Calculated properties

With rVV10, we obtain for the niobium iron sulfide NbFeS5 in P2_1/m (remark: doubtful: the cell's symmetry or starting geometry may have kept it from a lower structure) a spin polarisation near the Fermi level of 8.96 % and a largest spin moment on one atom of 0.569 μB.

With DFT-PBEsol, we obtain for the gadolinium tin oxide GdSnO in P4/nmm a spin polarisation near the Fermi level of -7.02 % and a largest spin moment on one atom of 6.828 μB.

With DFT-PBEsol, we obtain for a (110)-oriented surface of Mg-Ti-Au compound Mg2TiAu3 in P4/mmm (8.9 Å film) (remark: doubtful) a spin polarisation near the Fermi level of 2.06 %.

With DFT-PBEsol, we obtain for Al incorporated on the Ni sublattice in ytterbium nickel antimonide YbNiSb in F-43m (1 in 8) a spin polarisation near the Fermi level of -22.62 % and a largest spin moment on one atom of 0.268 μB.

Calculations on a (001)-oriented surface of Mg-Er compound MgEr2 in I4/mmm (13.2 Å film) with DFT-PBEsol yield a spin polarisation near the Fermi level of -83.71 % and a largest spin moment on one atom of 2.394 μB.

With MVS, we obtain for the yttrium molybdenum tungsten sulfide Y5MoWS12 in C2 a spin polarisation near the Fermi level of 79.94 % and a largest spin moment on one atom of 0.866 μB.

With DFT-PBEsol, we obtain for a (11-20)-oriented surface of Co-Zn compound Co3Zn in P-6m2 (5.0 Å film) (remark: doubtful) a spin polarisation near the Fermi level of -69.81 %.

Calculations on a (100)-oriented surface of iron palladium antimonide Fe2Pd8Sb in C2/m (6.7 Å film) with DFT-r2SCAN (remark: doubtful) yield a spin polarisation near the Fermi level of -45.81 %.

With DFT-r2SCAN, we obtain for Fe incorporated on the Rh sublattice in Ti-Rh-Co compound TiRhCo2 in P4/mmm (1 in 8) a spin polarisation near the Fermi level of -81.13 % and a largest spin moment on one atom of 2.379 μB.

Calculations on a (100)-oriented surface of calcium manganese ruthenium silicide CaMnRuSi2 in I-4m2 (6.0 Å film) with DFT-r2SCAN (remark: doubtful) yield a spin polarisation near the Fermi level of -12.23 %.

With HSE03, we obtain for a neutral Nb-on-Co antisite in Heusler NbCo2Al in Fm-3m (32-atom cell) (remark: doubtful) a spin polarisation near the Fermi level of 26.45 %.

Calculations on the (110) surface of Co3PdNi2 in P4/mmm (3.5 Å film) with DFT-HSE06 yield a spin polarisation near the Fermi level of 26.74 %.

With DFT-r2SCAN, we obtain for the rubidium sodium titanium fluoride Rb2NaTiF6 in Fm-3m a spin polarisation near the Fermi level of 100 % and a largest spin moment on one atom of 0.786 μB.

With DFT-PBEsol, we obtain for the (100) surface of PbFCl-type CeOCl in P4/nmm (4.0 Å film) a spin polarisation near the Fermi level of 99.94 % and a largest spin moment on one atom of 0.891 μB.

Calculations on a neutral vacancy on the C sublattice in titanium vanadium indium carbide TiVInC in P6_3mc (32-atom cell) with r2SCAN+D3(BJ)-ATM yield a spin polarisation near the Fermi level of 7.07 % and a largest spin moment on one atom of 1.050 μB.

Calculations on a film, in (110) orientation, of titanium cobalt silicide TiCo2Si (about 8 Å thick, with Rh for the outermost Co) with DFT-PBEsol yield a spin polarisation near the Fermi level of 11.50 %.